one W atom adsorbed on Si(111) with each topmost Si atom capped by a single Cl by r²SCAN+rVV10 → shortest distance to an Si atom at the most stable adsorption site 2.38 angstrom, adatom z coordinate at its ground-state site, with the clean surface's topmost atom at z = 0 -1.37 angstrom, QTAIM (Bader) charge at the minimum-energy site 0.32 e, adatom spin moment magnitude (Hirshfeld) at the preferred adsorption site 0.00 μB